Calculated properties

crystal	space group	case	method	work function [eV]
YCu2Sn2	P4/nmm	(001) surface, ending in Cu over 2 Sn	r²SCAN	3.86
HoMgIn	P-62m	(10-10) surface, ending in HoMgIn over Mg	r²SCAN	3.64
LaPt<sub>5</sub>	P6/mmm	(0001)-oriented surface, LaPt<sub>2</sub>-terminated, with 3 Pt beneath	r²SCAN	4.39
Y6Pt13Ga4	Im-3m	(211) surface, ending in 2 Y over 2 Pt	r²SCAN	3.38